Relaxed structures from a DFT study of interstitial H near the interface of Hf0.5Zr0.5O2/SiO2 on Si(001)

They can include metastable forms and reference structures, such as a clean host or a free molecule. Learned potentials proposed many of the starting structures, and made any amorphous part.

A periodic cell (H5Hf17O130Si122Zr16, net moment 1 μB), relaxed in r2SCAN:
290
Lattice="10.8885 0 0 0 10.8885 0 1.0861 -0.355 38.0228" pbc="T T T"
O 2.858 2.747 0.154
O 8.32 8.127 0.218
Si 4.032 3.879 0.304
Si 9.461 9.285 0.284
Si 1.599 1.746 0.428
Si 2.005 7.056 0.397
Si 4.106 9.393 0.406
Si 7.208 6.98 0.518
Si 7.515 1.813 0.575
Si 9.188 3.592 0.602
Si 0.246 8.163 1.548
Si 2.837 0.062 1.603
Si 8.488 0.039 1.723
Si 5.68 2.8 1.652
Si 3.033 5.479 1.738
Si 5.635 8.211 1.74
Si 8.322 5.395 1.803
Si 0.106 2.781 1.854
Si 4.278 1.391 2.965
Si 9.793 6.808 2.997
Si 1.539 9.547 2.99
Si 7.035 9.589 3.042
Si 1.562 4.172 3.071
Si 4.351 6.823 3.13
Si 9.79 1.313 3.193
Si 6.934 4.117 3.156
Si 5.632 0.043 4.373
Si 2.933 2.75 4.363
Si 8.354 2.721 4.433
Si 0.219 5.505 4.437
Si 2.917 8.208 4.377
Si 8.407 8.181 4.357
Si 0.267 -0.036 4.481
Si 5.654 5.483 4.526
Si 4.289 9.559 5.749
Si 1.612 1.386 5.774
Si 6.985 1.378 5.766
Si 4.255 4.095 5.783
Si 9.736 4.107 5.762
Si 1.574 6.863 5.768
Si 7.064 6.852 5.792
Si 9.742 9.514 5.775
Si 2.955 0.032 7.141
Si 8.369 0.012 7.089
Si 0.218 2.743 7.111
Si 5.639 2.744 7.116
Si 2.916 5.489 7.111
Si 8.397 5.465 7.145
Si 0.209 8.176 7.141
Si 5.665 8.206 7.117
Si 4.319 1.392 8.499
Si 9.719 1.377 8.45
Si 1.566 4.133 8.461
Si 6.998 4.098 8.471
Si 4.298 6.824 8.469
Si 9.749 6.824 8.511
Si 1.574 9.542 8.475
Si 7.036 9.561 8.473
Si 5.701 0.034 9.834
Si 11.058 -0.008 9.797
Si 8.344 2.722 9.82
Si 2.961 2.806 9.799
Si 5.652 5.462 9.835
Si 2.953 8.192 9.83
Si 8.37 8.191 9.846
Si 11.102 5.459 9.851
Si 1.566 1.401 11.024
Si 4.319 4.12 11.24
Si 9.678 4.109 11.152
Si 1.587 6.83 11.187
Si 6.994 6.832 11.193
Si 4.369 9.541 11.162
Si 9.707 9.549 11.23
Si 7.023 1.372 11.251
Si 2.989 0.113 12.334
Si 11.054 2.677 12.368
Si 8.344 5.484 12.545
Si 11.108 8.184 12.537
Si 8.323 -0.029 12.65
Si 5.678 2.745 12.622
Si 2.966 5.524 12.574
Si 5.683 8.182 12.61
Si 1.515 4.05 13.656
Si 1.69 9.628 13.652
Si 4.277 1.33 13.889
Si 9.776 1.352 13.852
Si 9.733 6.838 13.91
Si 7.014 4.137 13.988
Si 4.257 6.908 14.03
Si 7.004 9.498 14.12
Si 0.547 0.196 15.04
Si 2.601 2.52 15.006
Si 10.941 5.195 15.032
Si 8.729 2.985 15.135
Si 3.294 8.799 15.134
Si 5.099 10.422 15.193
Si 5.85 5.749 15.309
Si 8.225 7.863 15.432
O 1.554 1.382 15.564
O 9.852 4.089 15.632
O 7.045 6.779 15.726
H 0.852 5.82 16.108
O 3.037 3.39 16.313
O 11.104 10.171 16.367
O 8.163 2.21 16.456
H 5.353 -0.046 16.601
O 2.496 8.697 16.593
O 5.18 5.354 16.741
O 8.859 8.106 16.939
Si 1.208 9.336 17.358
Si 2.56 3.422 17.857
O 9.97 5.882 17.903
Si 7.896 2.687 17.977
O 6.471 3.46 17.97
O 1.067 4.067 18.001
O 11.251 8.149 18.036
Si 9.793 7.472 18.112
Si 5.331 4.591 18.151
O 2.5 1.909 18.376
O 9.241 3.467 18.453
O 1.72 10.305 18.528
O 3.822 4.148 18.601
Si 10.492 4.506 18.593
O 7.652 1.419 18.912
Si 1.851 0.799 19.323
O 5.927 5.52 19.336
O 9.167 7.714 19.603
O 11.285 1.369 19.837
O 6.686 10.159 20.002
O 10.727 4.741 20.169
Si 7.522 0.633 20.302
O 2.78 0.569 20.602
O 9.063 0.302 20.761
Si 6.371 5.221 20.872
Si 10.39 1.105 21.149
O 7.855 4.651 21.137
Si 9.398 7.981 21.187
Hf 6.129 8.794 21.285
O 6.926 1.47 21.544
O 5.302 4.17 21.539
O 6.291 6.702 21.539
O 10.472 9.074 21.543
Zr 9.771 4.554 21.843
O 3.419 5.935 21.755
O 8.01 8.44 21.91
O 10.021 2.457 22.045
O 4.225 8.527 22.023
O 9.577 6.64 22.131
O 2.87 3.257 22.232
O 1.666 7.834 22.197
O 11.309 0.443 22.332
Si 3.924 4.485 22.298
Hf 2.733 1.099 22.473
Si 3.141 7.364 22.468
O 6.267 9.948 22.817
O 4.55 0.756 23.049
O 11.332 4.812 23.207
Zr 0.69 9.29 23.192
Hf 6.556 0.989 23.434
Zr 7.643 6.797 23.372
O 2.519 10.132 23.455
O 6.423 5.227 23.831
O 8.848 4.944 23.939
O 1.59 1.948 23.952
O 3.864 4.691 23.953
Hf 10.413 1.699 24.111
O 3.423 7.334 24.111
Zr 4.524 9.587 24.06
O 8.336 1.993 24.212
O 5.986 7.797 24.213
Hf 1.896 3.946 24.29
O 5.836 2.44 24.656
O 11.491 7.916 24.735
O 10.617 -0.149 24.793
Zr 10.454 6.06 24.81
O 8.829 7.517 24.831
Zr 7.401 3.786 24.981
H 2.679 1.033 25.065
Hf 5.074 6.168 25.066
O 6.061 10.624 25.181
O 3.545 0.766 25.428
O 10.957 3.22 25.396
O 1.462 5.615 25.498
O 3.67 9.007 25.951
O 2.659 3.226 26.094
O 5.559 4.354 26.102
Hf 2.184 7.476 26.063
Zr 4.511 2.587 26.262
O 6.839 6.319 26.362
O 3.809 6.292 26.634
O 9.848 6.002 26.69
O 8.61 9.73 26.652
O 7.861 3.617 26.933
Hf 8.383 7.622 26.869
Hf 10.477 10.47 26.867
O 1.479 0.849 27.049
O 1.275 9.182 27.015
O 9.937 1.504 27.108
Zr 6.572 10.465 27.093
Zr 3.074 10.492 27.179
Hf 0.887 2.755 27.292
O 4.843 0.971 27.514
O 6.686 8.552 27.779
Zr 6.517 4.966 27.946
O 1.863 6.925 28.141
O 9.976 7.91 28.194
O 7.319 1.09 28.274
O 4.897 3.503 28.306
O 10.335 3.92 28.31
Hf 8.825 2.499 28.446
O 2.201 3.814 28.486
Zr 3.282 5.542 28.57
O 8.065 6.118 28.65
Hf 9.982 5.861 28.882
O 5.199 6.323 28.991
O 10.571 10.374 28.964
Zr 11.673 8.548 29.132
O 2.724 9.727 29.122
Zr 5.669 1.847 29.33
O 0.896 1.904 29.506
O 7.247 3.467 29.493
Hf 5.78 8.233 29.535
O 5.476 10.434 29.724
O 3.757 1.493 29.997
Hf 2.366 2.953 30.343
O 11.094 6.922 30.278
O 9.21 1.899 30.366
O 2.988 5.099 30.492
O 7.367 8.103 30.561
Zr 10.85 0.514 30.706
Hf 3.686 10.377 30.687
O 9.537 4.697 30.854
O 4.436 8.476 31.053
O 11.668 9.386 31.052
O 5.813 2.573 31.366
Zr 7.907 3.281 31.511
O 1.979 0.868 31.715
O 1.044 3.724 31.743
Si 10.566 4.524 32.075
Si 7.693 8.412 32.107
O 3.457 3.354 32.234
O 7.072 4.999 32.188
Hf 11.136 7.868 32.289
O 9.862 0.187 32.447
O 2.386 7.237 32.387
O 9.151 7.862 32.401
O 7.459 9.984 32.385
Zr 2.504 5.202 32.584
O 7.746 1.739 32.749
Si 4.819 2.618 32.652
O 11.208 5.819 32.78
O 3.216 9.85 32.827
Si 8.369 0.284 33.041
O 4.286 1.112 33.007
O 6.483 7.64 32.968
Si 2.755 0.492 33.112
O 4.724 5.965 33.091
Hf 4.052 7.964 33.107
O 9.755 3.592 33.171
Si 6.371 5.97 33.239
O 5.434 3.346 33.973
O 11.207 8.74 34.069
O 1.931 0.794 34.429
O 2.425 5.222 34.549
O 7.186 5.829 34.642
O 8.188 0.076 34.656
Si 9.973 3.444 34.83
O 3.396 7.639 34.96
O 11.499 2.893 35.171
O 8.778 2.514 35.359
O 3.473 2.573 35.44
O 9.638 4.918 35.39
O 9.255 7.476 35.368
Si 1.948 1.976 35.548
Si 5.098 2.836 35.499
Si 10.749 8.156 35.489
Si 8.49 6.065 35.592
Si 2.426 6.472 35.575
Si 7.783 1.262 35.674
O 6.175 1.607 35.664
O 11.808 6.994 35.877
O 5.426 3.859 36.726
O 10.8 9.256 36.714
O 1.861 1.286 37.012
O 2.862 5.888 37.028
O 7.873 5.996 37.092
O 8.152 0.791 37.165
H 5.837 9.6 37.211
H 10.762 3.664 37.299
O 4.108 7.899 37.968

A periodic cell (H5Hf17O130Si122Zr16, charge -1), relaxed in r2SCAN:
290
Lattice="10.8885 0 0 0 10.8885 0 1.0861 -0.355 38.0228" pbc="T T T"
O 2.849 2.755 0.165
O 8.31 8.132 0.219
Si 4.023 3.886 0.317
Si 9.451 9.29 0.288
Si 1.59 1.755 0.445
Si 1.996 7.067 0.4
Si 4.1 9.402 0.419
Si 7.195 6.988 0.521
Si 7.505 1.819 0.587
Si 9.178 3.597 0.617
Si 2.828 0.07 1.616
Si 0.237 8.17 1.554
Si 8.479 0.043 1.731
Si 5.671 2.807 1.665
Si 3.021 5.488 1.745
Si 8.308 5.402 1.81
Si 5.627 8.218 1.752
Si 0.096 2.788 1.87
Si 4.269 1.398 2.978
Si 9.783 6.814 3.004
Si 1.529 9.553 3
Si 1.554 4.18 3.083
Si 4.34 6.829 3.14
Si 7.028 9.594 3.054
Si 9.781 1.315 3.205
Si 6.924 4.125 3.168
Si 5.624 0.048 4.382
Si 8.345 2.726 4.439
Si 2.924 2.756 4.372
Si 0.209 5.512 4.444
Si 2.908 8.214 4.384
Si 8.4 8.185 4.366
Si 0.259 -0.033 4.49
Si 5.643 5.489 4.535
Si 1.605 1.391 5.782
Si 6.978 1.383 5.774
Si 4.247 4.098 5.793
Si 9.728 4.11 5.769
Si 1.566 6.869 5.775
Si 7.057 6.857 5.799
Si 9.736 9.517 5.785
Si 4.28 9.564 5.757
Si 2.948 0.036 7.145
Si 8.362 0.016 7.091
Si 0.21 2.747 7.113
Si 5.632 2.747 7.12
Si 2.908 5.493 7.114
Si 8.389 5.467 7.148
Si 5.657 8.21 7.119
Si 11.091 8.179 7.146
Si 4.312 1.395 8.502
Si 9.712 1.38 8.452
Si 1.558 4.136 8.463
Si 6.991 4.101 8.474
Si 4.291 6.827 8.47
Si 9.742 6.826 8.514
Si 1.569 9.544 8.479
Si 7.029 9.564 8.475
Si 5.695 0.036 9.831
Si 11.051 -0.004 9.793
Si 8.338 2.725 9.816
Si 2.954 2.809 9.794
Si 5.645 5.465 9.831
Si 11.095 5.461 9.848
Si 2.949 8.194 9.827
Si 8.363 8.193 9.842
Si 1.561 1.403 11.019
Si 9.671 4.11 11.149
Si 7.019 1.374 11.247
Si 4.313 4.122 11.236
Si 1.582 6.832 11.182
Si 6.989 6.833 11.189
Si 4.366 9.539 11.159
Si 9.7 9.552 11.225
Si 2.984 0.114 12.322
Si 11.048 2.677 12.358
Si 8.338 5.483 12.536
Si 11.102 8.186 12.528
Si 8.319 -0.029 12.642
Si 5.673 2.747 12.612
Si 2.96 5.525 12.565
Si 5.68 8.182 12.602
Si 1.509 4.049 13.646
Si 1.686 9.63 13.642
Si 9.773 1.352 13.844
Si 4.272 1.33 13.876
Si 9.728 6.837 13.9
Si 7.01 4.136 13.982
Si 4.253 6.909 14.021
Si 7.003 9.497 14.112
Si 0.546 0.198 15.031
Si 2.598 2.521 14.992
Si 10.934 5.193 15.02
Si 8.725 2.982 15.127
Si 3.291 8.8 15.12
Si 5.094 10.422 15.176
Si 5.847 5.75 15.298
Si 8.224 7.861 15.423
O 1.55 1.386 15.556
O 9.845 4.088 15.626
O 7.04 6.781 15.72
H 0.845 5.818 16.096
O 3.042 3.387 16.301
O 11.105 10.177 16.363
O 8.165 2.203 16.451
H 5.347 -0.046 16.585
O 2.496 8.697 16.581
O 5.181 5.356 16.734
O 8.86 8.098 16.932
Si 1.212 9.337 17.349
Si 2.565 3.417 17.845
O 9.981 5.879 17.903
Si 7.896 2.683 17.971
O 6.469 3.453 17.956
O 1.068 4.054 17.989
O 11.254 8.151 18.027
Si 5.333 4.589 18.141
Si 9.798 7.469 18.106
O 2.514 1.902 18.364
O 9.241 3.466 18.444
O 1.729 10.301 18.522
O 3.823 4.147 18.591
Si 10.496 4.498 18.587
O 7.648 1.423 18.917
Si 1.868 0.796 19.317
O 5.935 5.511 19.328
O 9.174 7.713 19.598
O 11.305 1.369 19.833
O 6.702 10.15 20.002
O 10.738 4.724 20.163
Si 7.538 0.625 20.304
O 2.801 0.564 20.593
O 9.085 0.293 20.738
Si 6.386 5.208 20.863
Si 10.408 1.094 21.143
O 7.868 4.63 21.119
Si 9.409 7.97 21.184
Hf 6.144 8.782 21.284
O 5.316 4.158 21.527
O 6.312 6.688 21.529
O 10.485 9.059 21.543
O 6.953 1.451 21.557
O 3.432 5.92 21.741
Zr 9.782 4.537 21.841
O 8.025 8.432 21.912
O 10.032 2.442 22.042
O 4.239 8.51 22.008
O 9.587 6.623 22.116
O 2.885 3.243 22.22
O 1.681 7.82 22.19
O 11.327 0.43 22.321
Si 3.937 4.472 22.288
Hf 2.751 1.088 22.47
Si 3.156 7.349 22.458
O 6.274 9.936 22.813
O 4.566 0.753 23.052
O 11.349 4.792 23.198
Zr 0.707 9.278 23.192
Hf 6.571 0.97 23.45
Zr 7.657 6.781 23.371
O 2.537 10.119 23.443
O 6.437 5.209 23.823
O 1.607 1.937 23.944
O 3.879 4.678 23.941
O 8.863 4.927 23.93
Hf 10.43 1.689 24.112
O 3.443 7.318 24.097
Zr 4.535 9.567 24.06
O 8.352 1.978 24.214
O 6.002 7.78 24.204
Hf 1.915 3.932 24.29
O 5.854 2.419 24.674
O 11.509 7.905 24.731
O 10.653 -0.157 24.789
Zr 10.471 6.043 24.803
O 8.855 7.501 24.815
Zr 7.412 3.773 24.987
H 2.696 1.008 25.081
Hf 5.09 6.152 25.061
O 6.071 10.593 25.182
O 3.564 0.748 25.44
O 10.975 3.208 25.392
O 1.48 5.603 25.485
O 3.681 8.983 25.933
O 2.673 3.216 26.094
O 5.573 4.344 26.097
Hf 2.198 7.462 26.065
Zr 4.525 2.574 26.282
O 6.867 6.302 26.35
O 3.818 6.271 26.62
O 8.654 9.718 26.63
O 9.878 5.982 26.682
O 7.868 3.603 26.936
Hf 8.421 7.615 26.864
Hf 10.51 10.466 26.87
O 1.3 9.168 27.022
O 1.508 0.84 27.084
O 9.953 1.497 27.1
Zr 6.588 10.437 27.099
Zr 3.123 10.457 27.196
Hf 0.902 2.736 27.295
O 4.876 0.952 27.521
O 6.782 8.524 27.788
Zr 6.527 4.967 27.949
O 1.886 6.918 28.142
O 10.005 7.889 28.192
O 7.339 1.06 28.277
O 4.895 3.515 28.307
O 10.34 3.902 28.314
Hf 8.828 2.481 28.444
O 2.196 3.816 28.489
Zr 3.307 5.531 28.569
O 8.093 6.086 28.651
Hf 10.005 5.842 28.88
O 5.205 6.346 28.968
O 10.572 10.363 28.964
Zr 11.689 8.541 29.139
O 2.703 9.757 29.153
Zr 5.671 1.816 29.347
O 0.885 1.906 29.525
O 7.248 3.448 29.492
Hf 5.704 8.303 29.466
O 5.479 10.525 29.831
O 3.734 1.522 29.992
Hf 2.353 2.968 30.348
O 11.11 6.911 30.283
O 9.203 1.89 30.371
O 2.989 5.106 30.493
O 7.302 8.189 30.509
Zr 10.84 0.509 30.707
Hf 3.658 10.417 30.719
O 9.534 4.691 30.861
O 4.395 8.501 31.045
O 11.653 9.385 31.061
O 5.802 2.592 31.378
Zr 7.898 3.282 31.505
O 1.97 0.874 31.737
O 1.038 3.74 31.757
Si 10.555 4.53 32.09
Si 7.658 8.438 32.054
O 3.444 3.367 32.245
O 7.07 5.003 32.189
O 9.117 7.872 32.336
Hf 11.103 7.869 32.284
O 2.366 7.246 32.389
O 7.442 10 32.4
O 9.854 0.192 32.455
Zr 2.492 5.216 32.585
Si 4.808 2.634 32.66
O 7.742 1.751 32.758
O 11.184 5.829 32.798
O 6.466 7.65 32.931
O 3.205 9.865 32.857
Si 8.361 0.293 33.047
O 4.272 1.129 33.023
Si 2.743 0.505 33.137
O 4.714 5.972 33.083
Hf 4.043 7.975 33.083
O 9.75 3.596 33.186
Si 6.361 5.986 33.223
O 5.421 3.359 33.986
O 11.171 8.751 34.062
O 1.914 0.81 34.45
O 2.419 5.232 34.551
O 7.169 5.858 34.636
O 8.182 0.09 34.666
Si 9.961 3.457 34.843
O 3.394 7.652 34.951
O 11.488 2.911 35.193
O 8.768 2.526 35.377
O 9.616 4.93 35.4
O 9.241 7.488 35.37
O 3.462 2.586 35.458
Si 5.087 2.848 35.51
Si 10.735 8.166 35.487
Si 1.936 1.993 35.567
Si 8.469 6.081 35.592
Si 2.423 6.49 35.568
Si 7.774 1.272 35.684
O 6.165 1.618 35.673
O 11.803 7.011 35.867
O 5.418 3.868 36.739
O 10.789 9.263 36.717
O 1.849 1.299 37.029
O 2.853 5.907 37.026
O 7.851 6.013 37.093
O 8.139 0.799 37.176
H 5.832 9.61 37.226
H 10.752 3.67 37.314
O 4.102 7.909 37.976

A periodic cell (H5Hf17O130Si122Zr16, charge +1), relaxed in r2SCAN:
290
Lattice="10.8885 0 0 0 10.8885 0 1.0861 -0.355 38.0228" pbc="T T T"
O 2.858 2.746 0.131
O 8.325 8.125 0.187
Si 4.03 3.877 0.307
Si 9.459 9.291 0.279
Si 1.599 1.75 0.434
Si 2.004 7.065 0.408
Si 4.105 9.395 0.408
Si 7.209 6.987 0.514
Si 7.515 1.82 0.583
Si 9.189 3.596 0.604
Si 2.838 0.065 1.608
Si 0.245 8.174 1.552
Si 8.488 0.042 1.724
Si 5.679 2.804 1.658
Si 3.034 5.482 1.74
Si 5.638 8.217 1.741
Si 8.323 5.403 1.801
Si 0.109 2.789 1.857
Si 4.279 1.395 2.972
Si 9.794 6.814 3.001
Si 1.541 9.554 2.998
Si 7.038 9.592 3.047
Si 1.565 4.177 3.078
Si 4.356 6.826 3.132
Si 9.794 1.316 3.195
Si 6.938 4.124 3.159
Si 5.637 0.048 4.38
Si 8.359 2.727 4.436
Si 2.938 2.756 4.372
Si 0.224 5.513 4.442
Si 2.923 8.212 4.382
Si 8.412 8.187 4.365
Si 0.27 -0.029 4.489
Si 5.66 5.489 4.533
Si 1.619 1.393 5.784
Si 6.992 1.384 5.773
Si 4.262 4.1 5.791
Si 9.743 4.112 5.769
Si 1.581 6.869 5.776
Si 7.071 6.858 5.8
Si 9.747 9.52 5.785
Si 4.295 9.564 5.757
Si 8.376 0.02 7.099
Si 0.226 2.75 7.121
Si 5.648 2.751 7.126
Si 2.925 5.495 7.121
Si 5.674 8.213 7.127
Si 2.964 0.038 7.151
Si 8.405 5.471 7.155
Si 0.218 8.183 7.151
Si 4.33 1.398 8.509
Si 9.729 1.383 8.462
Si 1.577 4.139 8.473
Si 7.009 4.104 8.483
Si 4.308 6.83 8.48
Si 9.759 6.831 8.522
Si 1.584 9.549 8.487
Si 7.044 9.569 8.486
Si 5.712 0.042 9.85
Si 11.07 0 9.811
Si 8.357 2.73 9.832
Si 2.973 2.81 9.812
Si 5.664 5.469 9.847
Si 2.965 8.2 9.843
Si 11.116 5.468 9.864
Si 8.383 8.201 9.858
Si 1.581 1.405 11.041
Si 9.695 4.115 11.165
Si 1.601 6.84 11.203
Si 7.007 6.842 11.204
Si 4.378 9.549 11.18
Si 9.72 9.558 11.247
Si 7.04 1.378 11.266
Si 4.332 4.127 11.252
Si 2.996 0.116 12.361
Si 11.072 2.682 12.386
Si 5.693 2.752 12.633
Si 2.982 5.533 12.586
Si 8.364 5.497 12.553
Si 5.699 8.193 12.625
Si 11.124 8.196 12.558
Si 8.341 -0.02 12.672
Si 1.532 4.059 13.671
Si 1.7 9.633 13.692
Si 4.297 1.335 13.906
Si 9.802 1.355 13.879
Si 9.751 6.846 13.928
Si 7.039 4.147 13.989
Si 4.276 6.917 14.043
Si 7.021 9.507 14.143
Si 2.625 2.533 15.017
Si 10.959 5.204 15.048
Si 0.573 0.208 15.091
Si 8.753 3 15.139
Si 3.308 8.795 15.166
Si 5.111 10.426 15.216
Si 5.881 5.76 15.304
Si 8.246 7.871 15.456
O 1.579 1.403 15.594
O 9.868 4.103 15.666
O 7.067 6.787 15.759
H 0.866 5.825 16.131
O 3.062 3.4 16.33
O 8.175 2.223 16.459
O 11.16 10.217 16.454
H 5.366 -0.039 16.625
O 2.51 8.675 16.631
O 5.21 5.343 16.735
O 8.885 8.113 16.971
Si 1.259 9.352 17.421
Si 2.59 3.416 17.871
Si 7.9 2.678 17.977
O 6.463 3.427 18
O 1.076 4.02 18.026
O 10.011 5.907 17.959
Si 5.34 4.581 18.136
O 11.261 8.202 18.127
Si 9.813 7.499 18.154
O 2.618 1.905 18.411
O 9.231 3.48 18.48
O 3.829 4.185 18.615
Si 10.505 4.496 18.592
O 1.846 10.287 18.597
O 7.666 1.394 18.898
O 5.961 5.504 19.328
Si 1.987 0.797 19.37
O 9.152 7.737 19.651
O 11.415 1.38 19.848
O 6.795 10.057 19.948
Si 7.633 0.538 20.246
O 10.739 4.723 20.18
O 9.2 0.222 20.608
O 2.883 0.585 20.684
Si 6.355 5.136 20.853
Si 10.47 1.058 21.099
O 7.832 4.584 21.2
Si 9.324 7.968 21.242
Hf 6.108 8.708 21.173
O 5.265 4.094 21.493
O 7.094 1.306 21.554
O 6.286 6.608 21.557
O 3.319 5.801 21.675
O 10.377 9.034 21.71
Zr 9.784 4.478 21.821
O 4.215 8.298 21.917
O 10.038 2.392 22.001
O 7.917 8.422 21.973
O 9.492 6.584 22.126
O 1.63 7.794 22.139
O 2.717 3.257 22.163
Si 3.866 4.375 22.226
O 11.342 0.388 22.317
Si 3.072 7.222 22.366
Hf 2.827 1.125 22.562
O 5.904 9.988 22.63
O 4.669 1.485 23.027
O 11.316 4.833 23.195
Zr 0.77 9.294 23.175
Zr 7.626 6.595 23.305
Hf 6.477 0.938 23.393
O 2.713 10.077 23.382
O 1.536 1.955 23.901
O 3.861 4.585 23.893
O 8.856 4.865 23.949
O 6.433 5.037 23.891
Hf 10.414 1.646 24.048
O 3.379 7.216 24.04
Zr 4.548 9.141 23.989
O 8.347 1.95 24.152
O 5.948 7.618 24.166
Hf 1.866 3.9 24.259
O 11.475 7.89 24.691
O 10.631 -0.192 24.781
Zr 10.42 6.041 24.773
O 8.724 7.432 24.813
O 5.936 10.402 25.038
Zr 7.455 3.648 25.057
Hf 5.032 5.997 25.061
H 4.455 0.482 25.156
O 6.091 2.071 25.185
O 3.578 0.836 25.398
O 10.914 3.191 25.368
O 1.398 5.578 25.509
O 3.621 8.961 25.93
Hf 2.132 7.422 26.043
O 2.634 3.223 26.077
O 5.542 4.277 26.136
Zr 4.48 2.547 26.398
O 6.709 6.34 26.432
O 3.75 6.228 26.601
O 8.567 9.723 26.553
O 9.783 6.022 26.68
Hf 8.314 7.554 26.828
Hf 10.458 10.479 26.84
Zr 6.714 10.539 26.897
O 1.423 0.849 26.98
O 7.913 3.694 26.991
O 1.209 9.17 26.958
O 9.899 1.502 27.108
Zr 2.955 10.505 27.058
Hf 0.865 2.785 27.246
O 4.809 0.723 27.549
O 6.446 8.77 27.711
Zr 6.476 4.922 27.995
O 1.8 6.926 28.102
O 7.307 1.084 28.211
O 9.895 7.935 28.174
O 4.937 3.341 28.343
O 10.343 3.942 28.299
Hf 8.838 2.513 28.483
O 2.226 3.804 28.456
Zr 3.216 5.577 28.583
O 8.002 6.148 28.643
Hf 9.931 5.879 28.882
O 10.556 10.376 28.942
O 5.155 6.322 28.976
O 2.76 9.685 28.988
Zr 11.633 8.554 29.091
Zr 5.667 1.691 29.416
O 0.888 1.901 29.476
O 7.253 3.437 29.52
Hf 5.731 8.252 29.554
O 5.433 10.44 29.888
O 3.709 1.457 29.983
O 11.065 6.941 30.235
Hf 2.354 2.955 30.329
O 9.215 1.878 30.37
O 2.935 5.109 30.48
O 7.344 8.131 30.52
Zr 10.851 0.517 30.703
Hf 3.559 10.337 30.664
O 9.526 4.697 30.828
O 4.349 8.427 31.003
O 11.763 9.389 31.002
O 5.805 2.516 31.379
Zr 7.897 3.276 31.538
O 1.958 0.867 31.718
O 1.029 3.709 31.734
Si 10.555 4.525 32.057
Si 7.694 8.404 32.079
O 3.465 3.36 32.194
O 7.039 4.986 32.169
O 9.16 7.854 32.325
Hf 11.153 7.879 32.278
O 9.866 0.141 32.423
O 2.371 7.227 32.394
O 7.463 9.968 32.386
Zr 2.494 5.19 32.605
O 7.767 1.714 32.735
Si 4.803 2.604 32.663
O 11.201 5.828 32.741
O 3.193 9.844 32.806
O 6.477 7.626 32.919
Si 8.38 0.259 33.047
O 4.255 1.114 33.032
Si 2.736 0.486 33.122
O 4.708 5.965 33.087
Hf 4.036 7.959 33.115
O 9.733 3.606 33.152
Si 6.356 5.963 33.231
O 5.422 3.347 33.968
O 11.182 8.744 34.044
O 1.904 0.782 34.432
O 2.408 5.225 34.552
O 7.18 5.833 34.623
O 8.201 0.071 34.658
Si 9.963 3.448 34.825
O 3.38 7.636 34.948
O 11.49 2.894 35.145
O 8.762 2.517 35.33
O 9.238 7.485 35.332
O 3.46 2.569 35.417
O 9.629 4.927 35.368
Si 5.088 2.828 35.502
Si 10.727 8.167 35.48
O 6.17 1.597 35.638
Si 1.936 1.972 35.552
Si 8.48 6.073 35.586
Si 2.406 6.476 35.586
Si 7.78 1.26 35.675
O 11.787 7 35.843
O 5.424 3.853 36.718
O 10.792 9.264 36.697
O 1.852 1.29 37.012
O 2.841 5.901 37.032
O 7.866 6.006 37.081
O 8.152 0.805 37.162
H 5.832 9.602 37.21
H 10.752 3.657 37.291
O 4.11 7.899 37.957
